[r2SCAN+D4] LiSb5Te2 (space group R-3m): net magnetic moment μ = 0.0 Bohr magnetons per atom
[r2SCAN+rVV10] Ti9Cd2Tl2Al2C5 (space group R3m): net magnetic moment μ = 0.0 Bohr magnetons per atom
[r2SCAN] Y2O3 (space group Pn-3m): net magnetic moment μ = 0.0 Bohr magnetons per atom
[r2SCAN] KCuHfSe3 (space group Pnma): net magnetic moment μ = 0.0 Bohr magnetons per atom